Within HSE06 ΔSCF on r2SCAN geometries, a defect pair of an Al-on-La substitution and an O monovacancy in hexagonal lanthana [P-3m1, no. 164] (charge 0, on the O site with 4 La at 2.37 to 2.45 Å, atom: O with 5 La at 2.38 to 2.87 Å, 3.4 Å from the defect) (remark: such values missed their lab check) is found to have an O 1s binding energy shift with respect to the corresponding site in the pristine bulk of -0.32 eV and an O 1s XPS chemical shift vs. the mean of all oxygen sites in the defect-free crystal of -0.59 eV.

An O atom (bonded to 2 Si at 1.66 Å with an angle of 175°; 1.5 Å from the defect's centre; 2.6 Å into the amorphous Si4O5N2 from the interface) at an O vacancy with added F (charge -1; 2.1 Å into the amorphous Si4O5N2 from the interface) in a stack of Si4O5N2 layer on the (001) surface of silicon was studied in r2SCAN ΔSCF on HSE06 geometries (remark: atoms' shifts narrowly missed their lab check; one small model of the interface), where its O 1s chemical shift from the average binding energy in the bulk-like region of the amorphous Si4O5N2 in the absence of the defect equals -0.27 eV.

Within HSE06 ΔSCF on r2SCAN+rVV10 geometries, an O atom (in C4H10GaO3; bonded to H and O; donating an H bond to O) of the adsorbed product of the step O-GaEt2* + O3 → O-GaEt(CH2CH2-OOOH)* (earlier: GaEt3 binds at O-H and loses Et as C2H6) on (101) surface of α-cristobalite SiO2 with a single-silanol density of 4.9 nm⁻² (surface coverage 0.61 nm⁻²) (remark: not checked against measurements; the product may have lower forms; less sure, as electrons probably drifted into a level that the hole pulls down) is found to have a chemical shift ΔE_b of the oxygen 1s binding energy relative to oxygen bonded to oxygen in O3 vapour of -2.93 eV.

Within LAK ΔSCF on r2SCAN geometries, an O atom (neighbours Ga at 1.83 Å (which has 4 O), Zn at 1.92 Å (4 O), Zn at 2.03 Å (4 O), Zn at 2.14 Å (3 O); 2.46 Å from the defect) at an O vacancy (charge 0; the missing O was bonded to 1 Ga and 2 Zn; nearest metals Zn at 1.6 Å, Zn at 1.6 Å, Ga at 2.4 Å, Zn at 2.7 Å and Zn at 2.8 Å) in a-GaZnO (Ga:Zn = 1:5) (remark: not checked against measurements; a learned potential made the glass) is found to have an O 1s core-level binding energy shift relative to the O average in the defect-free film of 0.59 eV.

An O atom (neighbours In at 2.10 Å (which has 6 O), In at 2.16 Å (5 O), In at 2.17 Å (6 O); 3.9 Å from the defect) at an O vacancy holding one H (charge -1; as H on metal; the missing O was bonded to 1 In and 3 Zn; nearest metals Zn at 1.9 Å, Zn at 2.1 Å, In at 2.3 Å, Zn at 2.4 Å and Zn at 2.8 Å) in a-InZnO (In:Zn = 1:2) was studied in r2SCAN ΔSCF (remark: not checked against measurements; a learned potential made the glass; it may ionize in a larger cell; metals trap two of the electrons, and in HSE06 such forms are almost never as stable as charge +1; without the cell's charged background, about 0.2 eV higher per unit of positive charge), where its O 1s core-level binding energy shift relative to the O average in the defect-free film equals -0.55 eV.

Within HSE06 ΔSCF, an O atom (bonded to 2 Si at 1.62 to 1.64 Å and 1 In at 2.48 Å; 5.0 Å from the defect's centre; 0.5 Å into the amorphous SiO2 from the interface) at an O vacancy (charge 0; 2.9 Å into the amorphous SiO2 from the interface) in a stack of simulation model 2 of a non-crystalline SiO2 layer over non-crystalline InGaZnO4 (remark: atoms' shifts narrowly missed their lab check; one small model of the interface; includes a wider rearrangement of the stack; atoms move off their sites; the carrier is trapped on other atoms nearby; not converged with the cell's size) is found to have a ΔBE (O 1s, same atom, with defect minus without) of 1.79 eV.

An O atom (of a hydroxyl; neighbours Ga at 1.85 Å (which has 4 O), In at 2.15 Å (6 O); H at 0.974 Å; 0.97 Å from the defect) at interstitial H (charge +1; as a hydroxyl; nearest metals Ga at 2.4 Å, In at 2.6 Å, In at 2.7 Å, In at 3.0 Å and Ga at 3.1 Å) in amorphous In-Ga oxide (In:Ga = 1:2) was studied in HSE06 ΔSCF on r2SCAN geometries (remark: a learned potential made the glass; without the cell's charged background, about 0.2 eV higher per unit of positive charge), where its O 1s core-level binding energy shift relative to the O average in the defect-free film equals 1.81 eV.

An O atom (bonded to 1 Zn at 2.04 Å and 2 In at 2.11 to 2.16 Å; 2.8 Å from the defect's centre; 2.6 Å into the amorphous InGaZn4O7 from the interface) at interstitial O (charge -2; 2.2 Å into the amorphous InGaZn4O7 from the interface) in a stack of amorphous Al2O3 on amorphous InGaZn4O7 was studied in r2SCAN ΔSCF on HSE06 geometries (remark: atoms' shifts narrowly missed their lab check; one small model of the interface; includes a wider rearrangement of the stack), where its ΔBE (O 1s, same atom, with defect minus without) equals -0.53 eV.

An O atom (of a hydroxyl; neighbours Zn at 2.04 Å (which has 4 O), In at 2.25 Å (6 O), In at 2.37 Å (6 O); H at 0.969 Å; 0.97 Å from the defect) at interstitial H (charge +1; as a hydroxyl; nearest metals Zn at 2.3 Å, Zn at 2.3 Å, In at 2.5 Å, In at 2.6 Å and In at 2.7 Å) in a-InZnO (In:Zn = 5:1) was studied in HSE06 ΔSCF on r2SCAN geometries (remark: a learned potential made the glass; without the cell's charged background, about 0.2 eV higher per unit of positive charge), where its O 1s core-level binding energy shift relative to the O average in the defect-free film equals 1.70 eV.

An O atom (neighbours Ga at 1.90 Å (which has 4 O), Zn at 2.03 Å (4 O), Zn at 2.14 Å (4 O), In at 2.17 Å (4 O)) in amorphous In-Ga-Zn oxide (In:Ga:Zn = 1:1:4) (defect-free, quenched sample 6) was studied in HSE06 ΔSCF on r2SCAN geometries (remark: not checked against measurements; a learned potential made the glass), where its O 1s core-level binding energy shift relative to the O average in the defect-free film equals 0.36 eV.

An O atom (neighbours Ga at 1.93 Å (which has 4 O), Ga at 1.93 Å (4 O), Zn at 2.00 Å (4 O), Zn at 2.05 Å (2 O); 2.86 Å from the defect) at an O vacancy with one H 2.2 Å away (charge -1; as H on metal; the missing O was bonded to 2 In and 1 Zn; the metals nearest to the vacant site are Zn at 1.7 Å, In at 2.0 Å, In at 2.4 Å, Zn at 2.9 Å and Ga at 3.5 Å) in a-InGaZnO (In:Ga:Zn = 2:1:2) was studied in HSE06 ΔSCF on r2SCAN geometries (remark: not checked against measurements; a learned potential made the glass; metals trap two of the electrons, and in HSE06 such forms are almost never as stable as charge +1; without the cell's charged background, about 0.2 eV higher per unit of positive charge), where its O 1s core-level binding energy shift relative to the O average in the defect-free film equals 1.11 eV.

An O atom (neighbours Zn at 1.94 Å (which has 4 O), In at 2.04 Å (4 O), In at 2.10 Å (5 O); 3.88 Å from the defect) at interstitial H (charge -1; as H on metal; nearest metals Zn at 1.7 Å, In at 1.8 Å, Zn at 2.7 Å, Zn at 2.8 Å and Zn at 3.0 Å) in a-InGaZnO (In:Ga:Zn = 2:1:3) was studied in r2SCAN ΔSCF (remark: not checked against measurements; a learned potential made the glass; usually not the lowest form at this charge; includes a lasting rearrangement of the glass; without the cell's charged background, about 0.2 eV higher per unit of positive charge), where its O 1s core-level binding energy shift relative to the O average in the defect-free film equals -0.48 eV.

An O atom (bonded to 1 O at 1.46 Å and 2 Hf at 2.25 to 2.29 Å; bonded to the added O; 1.9 Å into the amorphous HfO2 from the interface) at interstitial O (charge 0; 0.5 Å into the amorphous HfO2 from the interface) in a stack of amorphous HfO2 on amorphous InGaZnO4 was studied in r2SCAN ΔSCF on HSE06 geometries (remark: atoms' shifts narrowly missed their lab check; one small model of the interface), where its O 1s chemical shift from the average binding energy in the bulk-like region of the amorphous HfO2 in the absence of the defect equals 2.49 eV.

Within r2SCAN ΔSCF on r2SCAN+rVV10 geometries, an O atom (bonded to H and O, and to Ga of the surface) of intact adsorbed H2O2 on bare GaN(10-10) (coverage 1.01 per nm²) (remark: not checked against measurements; at best metastable, as a reacted form is lower; less sure, as electrons probably drifted into a level that the hole pulls down) is found to have a shift in oxygen 1s binding energy from that of oxygen bonded to hydrogen and oxygen in H2O2 vapor of -1.31 eV and a final-state effect on the O 1s CLS relative to gaseous H2O2 (O bonded to H and O) of -3.08 eV.

Ti on Ga's site next to interstitial O in beta-Ga2O3 [C2/m] (charge +1, on the Ga site with 6 O at 1.94 to 2.07 Å and the O site with 3 Ga at 1.84 to 1.94 Å, atom: O with 1 O at 1.50 Å, 1 Ti at 2.00 Å and 1 Ga at 2.08 Å, part of the defect) was studied in PBEsol ΔSCF on r2SCAN geometries (remark: such values missed their lab check; less sure, as charge may have moved towards the hole), where its O 1s XPS chemical shift vs. the mean of all oxygen sites in the defect-free crystal equals 1.93 eV.

Within r2SCAN ΔSCF, an O atom (neighbours Ga at 1.86 Å (which has 4 O), In at 2.03 Å (4 O), Zn at 2.07 Å (4 O); 2.88 Å from the defect) at an O vacancy (charge +2; the missing O was bonded to 4 In; nearest metals In at 2.2 Å, In at 2.5 Å, In at 2.6 Å, In at 2.7 Å and In at 3.1 Å) in a-InGaZnO (In:Ga:Zn = 3:1:1) (remark: not checked against measurements; a learned potential made the glass; without the cell's charged background, about 0.2 eV higher per unit of positive charge) is found to have an O 1s core-level binding energy shift relative to the O average in the defect-free film of 0.73 eV.

Within HSE06 ΔSCF on r2SCAN+rVV10 geometries, an O atom (in a molecule with no bond to the surface; bonded to C and Si; accepting an H bond from O; one of 3 alike) of intact adsorbed SiPh(OMe)3 on hydroxylated α-Al2O3(0001), with 15.3 bridging OH per nm² (coverage 0.73 per nm²) (remark: not checked against measurements) is found to have a core-level O 1s binding-energy shift (relative to O bonded to C and Si in gaseous SiPh(OMe)3) of -0.33 eV.

Within r2SCAN ΔSCF on HSE06 geometries, an O atom (bonded to 1 H at 0.97 Å and 3 Al at 1.91 to 1.99 Å; bonded to the added H; 4.6 Å into the amorphous Al2O3 from the interface) at an O vacancy with added H and F (charge +2; 1.5 Å into the amorphous Al2O3 from the interface) in a stack of amorphous Al2O3/amorphous In3GaZn2O8 heterostructure (remark: atoms' shifts narrowly missed their lab check; one small model of the interface; includes a wider rearrangement of the stack) is found to have a ΔBE (O 1s, same atom, with defect minus without) of 3.44 eV.

Within HSE06 ΔSCF on r2SCAN geometries, an O atom (neighbours Ga at 1.84 Å (which has 4 O), Zn at 1.88 Å (4 O), In at 2.23 Å (4 O); 3.18 Å from the defect) at an O vacancy holding one H (charge -1; as H on metal; the missing O was bonded to 2 In and 1 Ga; nearest metals In at 2.0 Å, In at 2.1 Å, Ga at 2.1 Å, Zn at 2.7 Å and Zn at 3.2 Å) in amorphous In-Ga-Zn oxide (In:Ga:Zn = 2:1:1) (remark: not checked against measurements; a learned potential made the glass; it may ionize in a larger cell; metals trap two of the electrons, and in HSE06 such forms are almost never as stable as charge +1; without the cell's charged background, about 0.2 eV higher per unit of positive charge) is found to have an O 1s core-level binding energy shift relative to the O average in the defect-free film of -0.01 eV.

An O atom (neighbours Ga at 1.80 Å (which has 4 O), Ga at 1.85 Å (4 O), Zn at 2.11 Å (4 O); 2.68 Å from the defect) at an O vacancy holding one H (charge -1; as H on metal; the missing O was bonded to 2 Ga and 1 Zn; nearest metals Ga at 1.4 Å, Ga at 2.1 Å, Zn at 2.6 Å, Ga at 2.9 Å and Ga at 3.1 Å) in a-InGaZnO (In:Ga:Zn = 1:2:1) was studied in HSE06 ΔSCF on r2SCAN geometries (remark: not checked against measurements; a learned potential made the glass; it may ionize in a larger cell; metals trap two of the electrons, and in HSE06 such forms are almost never as stable as charge +1; without the cell's charged background, about 0.2 eV higher per unit of positive charge), where its O 1s core-level binding energy shift relative to the O average in the defect-free film equals -0.37 eV.

An O atom (bonded to 1 C at 1.26 Å and 1 Si at 1.74 Å with an angle of 134°; bonded to the added C; 1.2 Å into the amorphous SiO2 from the interface) at interstitial C (charge 0; 1.1 Å into the amorphous SiO2 from the interface) in a stack of SiO2/4H-SiC(1-100) interface was studied in HSE06 ΔSCF (remark: atoms' shifts narrowly missed their lab check; one small model of the interface), where its ΔBE (O 1s, same atom, with defect minus without) equals 1.87 eV.

An O atom (neighbours Zn at 1.94 Å (which has 4 O), Zn at 2.00 Å (3 O), Zn at 2.00 Å (4 O), Zn at 2.13 Å (4 O); 2.59 Å from the defect) at an O vacancy (charge 0; the missing O was bonded to 4 Zn; nearest metals Zn at 1.6 Å, Zn at 1.8 Å, Zn at 1.9 Å, Zn at 2.1 Å and Zn at 3.5 Å) in a-InZnO (In:Zn = 1:3) was studied in LAK ΔSCF on r2SCAN geometries (remark: not checked against measurements; a learned potential made the glass), where its O 1s core-level binding energy shift relative to the O average in the defect-free film equals 0.22 eV.

Within r2SCAN ΔSCF on r2SCAN+rVV10 geometries, an O atom (in Cl2HOTi; bonded to H and Ti, and to Ga of the surface) of the adsorbed product of the step O-TiCl3* + H2O → O-TiCl2(OH)* + HCl (earlier: TiCl4 binds at O-H and loses Cl as HCl) on a-InGaZnO4 with OH coverage of 6.9 nm⁻² (surface coverage 0.86 nm⁻²) (remark: not checked against measurements; one small patch, and a learned potential made the glass; the surface is metastable, as it has a lower form; the product may have lower forms) is found to have a XPS chemical shift of O 1s vs. O bonded to 2 H in H2O(g) of -2.59 eV, an initial-state contribution to the oxygen 1s chemical shift from oxygen with 2 bonded hydrogen neighbours in H2O vapour of 0.51 eV and an O 1s BE shift due to final-state effects, referenced to O with 2 bonded H neighbors in H2O vapor of -3.10 eV.

Within PBEsol ΔSCF on r2SCAN+rVV10 geometries, an O atom (bonded to 2 Si of the surface; O-surface Si 1.65 to 1.67 Å) of reacted RuO4 (split into ORu (on Si) and 3 × O (on Si)) on Si(100)-(2×1), with one NH2 and one H on each dimer, and every NH2 on the same side of the row (coverage 0.85 per nm²) (remark: not checked against measurements; other products may be lower) is found to have an O 1s BE shift (reference: O attached to Ru in RuO4 vapor) of -3.99 eV.

Al on Hf's site next to La on Hf's site in HfZrO4 [Pc] (polar orthorhombic phase, Hf and Zr in alternate (001) planes, charge -2, atom: O with 1 Al at 1.85 Å, 1 Zr at 2.04 Å and 1 La at 2.31 Å, 1.8 Å from the defect) was studied in HSE06 ΔSCF on r2SCAN geometries (remark: such values missed their lab check), where its O 1s binding energy shift with respect to the corresponding site in the pristine bulk equals -0.56 eV and its O 1s XPS chemical shift vs. the mean of all oxygen sites in the defect-free crystal equals -0.80 eV.

A defect pair of an Y-on-Ge substitution and an Y-on-Ge substitution in hexagonal germania (charge 0, atom: O with 1 O at 1.47 Å, 1 Ge at 1.81 Å and 1 Y at 2.52 Å, part of the defect) was studied in HSE06 ΔSCF on r2SCAN geometries (remark: such values missed their lab check), where its E_B(O 1s) − E_B(O 1s, perfect crystal) equals 1.82 eV.

An O atom (bonded to C, and to Hf of the surface) of intact adsorbed acetylacetone (enol) on hydroxylated (001) surface of monoclinic HfO2 with 7.6 bridging OH groups per nm² (surface coverage 0.95 nm⁻²) was studied in PBEsol ΔSCF on r2SCAN+rVV10 geometries (remark: not checked against measurements; at best metastable, as a reacted form is lower), where its core-level shift (CLS) of O 1s with respect to O bound to C in the free acetylacetone molecule equals -0.37 eV.

Within r2SCAN ΔSCF, an O atom (neighbours In at 2.07 Å (which has 6 O), In at 2.17 Å (6 O), In at 2.18 Å (5 O), In at 2.30 Å (5 O); 3.93 Å from the defect) at an O vacancy holding one H (charge -1; as H on metal; the missing O was bonded to 4 In; nearest metals In at 2.0 Å, In at 2.2 Å, In at 2.3 Å, In at 2.6 Å and Zn at 3.5 Å) in a-InZnO (In:Zn = 2:1) (remark: not checked against measurements; a learned potential made the glass; it may ionize in a larger cell; metals trap two of the electrons, and in HSE06 such forms are almost never as stable as charge +1; without the cell's charged background, about 0.2 eV higher per unit of positive charge) is found to have an O 1s core-level binding energy shift relative to the O average in the defect-free film of -0.04 eV.

An O atom (bonded to 1 Hf at 1.97 Å and 2 Mo at 2.03 to 2.09 Å; 3.4 Å from the defect's centre; 1.3 Å outside the electrode's outer plane) at Y on Hf's site (3.0 Å into the monoclinic HfO2(010) from the electrode's outer plane) in a stack of Mo(110)/m-HfO2(010)/Mo(110) MIM structure with 5.6 added oxygen atoms per nm² was studied in LAK ΔSCF on r2SCAN geometries (remark: atoms' shifts narrowly missed their lab check; one small model of the interface; atoms move off their sites), where its ΔBE (O 1s, same atom, with defect minus without) equals 0.39 eV.

Within PBEsol ΔSCF on r2SCAN+rVV10 geometries, an O atom (in C12H10Co2O6; bonded to C, and to Al of the surface; O-C 1.19 Å, O-surface Al 2.02 Å) of reacted dicobalt hexacarbonyl tert-butylacetylene (rearranged) on clean AlN(10-10) (surface coverage 0.59 nm⁻²) (remark: not checked against measurements; other products may be lower; less sure, as electrons probably drifted into a level that the hole pulls down) is found to have a core-level O 1s binding-energy shift (relative to O bonded to C in gaseous CCTBA) of -0.82 eV.

Within r2SCAN ΔSCF on HSE06 geometries, an O atom (bonded to 3 Al at 1.81 to 1.96 Å; 4.8 Å from the defect's centre; 4.0 Å into the amorphous Al2O3 from the interface at the C face (000-1) of 4H-SiC) at an O vacancy (charge 0; 1.8 Å into the amorphous Al2O3 from the interface at the C face (000-1) of 4H-SiC) in a stack of Al2O3 on 4H-SiC(0001) (remark: atoms' shifts narrowly missed their lab check; one small model of the interface) is found to have an O 1s chemical shift from the average binding energy in the bulk-like region of the amorphous Al2O3 in the absence of the defect of 0.01 eV.

An O atom (bonded to 3 Hf at 2.01 to 2.17 Å; 3.9 Å from the defect's centre; 3.0 Å into the amorphous HfO2 from the interface) at an O vacancy with added 2 F (charge 0; 0.3 Å into the amorphous HfO2 from the interface) in a stack of amorphous HfO2/amorphous InGa3Zn2O8 heterostructure was studied in PBEsol ΔSCF on HSE06 geometries (remark: atoms' shifts narrowly missed their lab check; one small model of the interface), where its O 1s chemical shift from the average binding energy in the bulk-like region of the amorphous HfO2 in the absence of the defect equals -0.18 eV, its oxygen 1s chemical shift excluding final-state screening, referred to the average photoemission line inside the amorphous HfO2 film without the defect equals -0.25 eV and its core-hole screening part of the oxygen 1s XPS peak shift from the mean position inside the defect-free amorphous HfO2 layer equals 0.07 eV.